| formula | space group | case | method | average DOS within approximately ±0.2 eV of the Fermi level [states/eV per atom] | average band velocity magnitude at E_F [10⁵ m/s] | spin polarisation of the electronic states near the Fermi level [%] | largest on-site spin moment [μB] | energy relative to the I4/mmm phase [meV/atom] |
|---|---|---|---|---|---|---|---|---|
| tetragonal Fe₂Ni | I4/mmm | Fmmm symmetry prior to relaxation | WC | 0.765 | 3.736 | -34.31 | 2.514 | 0.00 |